First-principles data

r2SCAN+rVV10 gives the band of the Ge-H stretch of GeH bonded to three Ge (one mode per cell) at the reacting site after the step Ge-H* + HfCl4 → Ge-HfCl3* + HCl on Ge(100)-(2×1), with one H on each dimer atom (1.3 nm² cell) (remark: the product may have lower forms) a mean length of the stretching bonds of 1.545 Å and a Cartesian force constant between the bond's two atoms (along the bond) of 14.8 eV/Å².
r2SCAN+rVV10 predicts that the reaction Si-O + H2O → Si-OH + H-O of one molecule with one Si-O bond in SiO2 in non-crystalline form (at the TS for cleavage of one typical Si–O bond (length 1.63 Å, Si–O–Si angle 126°, Si center bound to 4 O, departing O to 2 Si)) (remark: a learned potential made the glass) has a Bader charge of the attacked Si of 3.27 e, a Bader charge of the leaving O of -1.55 e, a Bader charge of the molecule's O of -1.40 e and a Bader charge of the transferred H of 0.67 e.
ωB97M-V/SMD//B3LYP-D4 predicts that the aqueous cleavage of the Si-O bond of Si(OH)3-OGe(OH)3 (a cluster model of SiGe's oxide) by HF with H3O⁺ (3 further explicit waters, etchant at 1 mol/L, its parts already together, associative path) (remark: this method missed its lab check) has a gas-phase electronic part of the Gibbs energy barrier at 25 °C of -91.0 kJ/mol, a continuum solvation part of the Gibbs energy barrier at 25 °C of 60.2 kJ/mol, a zero-point part of the Gibbs energy barrier at 25 °C of 22.1 kJ/mol, a thermal enthalpy part of the Gibbs energy barrier at 25 °C of -6.4 kJ/mol and an entropic (-TΔS) part of the Gibbs energy barrier at 25 °C of 71.9 kJ/mol.
DD-PBE0 on r2SCAN geometries gives Cd interstitial in hydrogenated amorphous silicon nitride (a-SiN:H, 20 at.% H) (q = +2, midgap Fermi level, mean over the most stable site in each supercell) (remark: not checked against measurements; the glass is a bond-switching model) a solution energy (against a free Cd atom) of 1.41 eV.
r2SCAN+rVV10 predicts that polar orthorhombic (Pca21) Hf0.5Zr0.5O2 with Lu on 12.5% of the cation sites and Nb on 12.5% of the cation sites (stress-free, one quasi-random Hf12Zr12Lu4Nb4O64 cell) (remark: not checked against measurements) has a theoretical band gap (counting any defect levels) of 3.38 eV.
rev-vdW-DF2 predicts that Ir(CH2CHCH2)3 adsorbed on Ir(211) has a shortest bond from adsorbate Ir to surface Ir of 2.72 Å, a shortest bond from adsorbate C to surface Ir of 2.09 Å, a shortest bond from adsorbate H to surface Ir of 1.90 Å, a longest C-C bond length within the adsorbate of 1.50 Å, a longest Ir-C bond length within the adsorbate of 2.27 Å and a C-H bond length within the adsorbate of 1.18 Å.
PBE0-D3(BJ) predicts that the gas-phase reaction La(vinyl)3 → LaH(vinyl)2 + C2H2 (remark: not checked against measurements; the saddle lies below the separated products) has an activation enthalpy at 298 K (one step) of 162.2 kJ/mol and an activation entropy at 298 K and 1 bar (one step) of -3 J/(mol K).
transition-state theory on rev-vdW-DF2//r2SCAN+rVV10 (no better than guessing on published processes) predicts that the initial uptake of tetrakis(dimethylamido)hafnium after the inhibitor butanethiol (100 Pa; a full layer wherever it stays) on TiN(111) having a complete layer of O at the next N positions with H on one O in three, as against amorphous HfO2 with 6.7 OH/nm² (precursor partial pressure 10 Pa) (remark: this method missed its lab check on sticking probabilities; first steps on ideal surfaces, not a film's selectivity; one patch of a glass that a learned potential made; the limits are for a further step that takes 1 s or no time; this approach missed its lab check on selectivity; uptake on HfO2 may be too low; uptake on oxidised TiN is rough) has a lower limit of log10 of the uptake rate on oxidised TiN over that on HfO2 (150 °C) of 0.0, a lower limit of log10 of the uptake rate on oxidised TiN over that on HfO2 (250 °C) of 0.3, a upper limit of log10 of the uptake rate on oxidised TiN over that on HfO2 (150 °C) of 9.2 and a upper limit of log10 of the uptake rate on oxidised TiN over that on HfO2 (250 °C) of 9.6.
scalar-relativistic ωB97M-V predicts that the isolated neutral Cd–Cs diatomic system (most stable electronic state found within the spin-unrestricted approach) (remark: unlike r2SCAN's) has a net number of unpaired spins (0.5 Å apart) of 1.
RPBE//rev-vdW-DF2 gives bond scission in SiCl2I2* yielding SiClI2* + Cl* on Si-terminated TiSi(210) (axes chosen so that b < c < a) (remark: it probably has a faster way to split; no saddle was found on the path) an energy of the proposed path's top relative to the gas-phase reactant of -0.37 eV.
rev-vdW-DF2//PBE0-D3(BJ) gives the gas-phase reaction MoOCl → MoO + Cl a reaction enthalpy at 298 K of 471.5 kJ/mol.
r2SCAN + T-matrix and Boltzmann transport gives Si_{Ga} in alpha-Ga2O3 (charge state +1, free-carrier scattering neglected, defect concentration 1 × 10²⁰ cm⁻³, directionally averaged) (remark: this method missed its lab check on dopants that give free carriers; the defect's scattering is probably a little low) a lattice thermal conductivity at 300 K (free paths limited by boundaries to 20 nm) of 5.64 W/(m K), a lattice thermal conductivity at 300 K (free paths limited by boundaries to 100 nm) of 8.69 W/(m K) and a lattice thermal conductivity at 300 K (free paths limited by boundaries to 1000 nm) of 12.9 W/(m K).
r²SCAN gives an O atom (bonded to 2 Ga and 2 Zn; 3.80 Å from the defect) at interstitial H (charge -1; as a hydroxyl; nearest metals Zn at 2.4 Å, Zn at 2.4 Å, Zn at 2.6 Å, Ga at 2.7 Å and Ga at 2.8 Å) in amorphous indium gallium zinc oxide with an atomic ratio of In:Ga:Zn = 1:3:6 (remark: not checked against measurements; a learned potential made the glass; metals trap two of the electrons, and in HSE06 such forms are almost never as stable as charge +1; includes a lasting rearrangement of the glass; without the cell's charged background, about 0.2 eV higher per unit of positive charge; with the core hole its sign may differ) an initial-state O 1s binding-energy shift (relative to its element's mean in the defect-free film) of 0.45 eV and an initial-state O 1s binding-energy shift (relative to the same atom without the defect) of -0.12 eV.
detailed balance with unit sticking on r2SCAN+rVV10//rev-vdW-DF2 predicts that SiI2 on Si-terminated tetragonal MoSi2(112) (remark: the same calculation in rev-vdW-DF2 missed its lab check on binding energies; a pose with a barely broken bond is lower; some starts fell apart, so it may be short-lived) has a log10 of the desorption rate constant in s⁻¹ (200 °C) of -10.5, a log10 of the desorption rate constant in s⁻¹ (300 °C) of -5.7 and a log10 of the desorption rate constant in s⁻¹ (400 °C) of -2.3.
r2SCAN+rVV10 gives a periodic (001) heterostructure of rutile-structured TiO2 and SiO2 (periodic 5/1 stack of cation planes, vanishing stress tensor, sp. gr. C2/m) (remark: not checked against measurements) a mean bond length of Ti of 1.945 Å, a shortest bond of Ti of 1.883 Å, an effective coordination number of Ti of 5.8, a largest displacement of Ti from its ideal site of 0.14 Å, a mean bond length of Si of 1.801 Å and a shortest bond of Si of 1.774 Å.
LAK on r2SCAN geometries gives an In atom (neighbours O at 2.06, 2.07, 2.21 and 2.45 Å; H at 1.90 Å; nearest metal Zn at 2.80 Å; 1.9 Å from the defect) at an O vacancy holding one H (charge 0; as H on metal; the missing O was bonded to 1 In and 2 Zn; nearest metals Zn at 1.9 Å, In at 2.4 Å, Zn at 2.9 Å, Ga at 3.1 Å and Ga at 3.4 Å) in a-InGaZnO4 at a low density of 5.24 g/cm³ (remark: not checked against measurements; a learned potential made the glass; the structure isn't a minimum in HSE06; the isotropic part lacks core polarization; this form is never the stable one in HSE06) an isotropic ¹¹⁵In hyperfine coupling of 323 MHz, a principal ¹¹⁵In hyperfine value (smallest in size) of 309 MHz, a principal ¹¹⁵In hyperfine value (middle in size) of 310 MHz and a principal ¹¹⁵In hyperfine value (largest in size) of 350 MHz.